Calculated properties

We ran HSE on TiTaCo$_3$Ag [R3m] (at the lattice parameters of TiTaCo$_3$Cu) and found that its calculated E$_{gap}$ is 0.00 eV.
We ran rev-vdW-DF2 on Ti$_2$Br$_3$ClI$_2$ [Pm] and found that its calculated E$_{gap}$ is 0.00 eV.
When LaCuNiGe$_2$ [I$\bar{4}$m2] is calculated with PBEsol+SOC, the calculated E$_{gap}$ is 0.00 eV.
We ran HSE on ZrGeO$_4$ [C2/m] and found that its calculated E$_{gap}$ is 5.56 eV.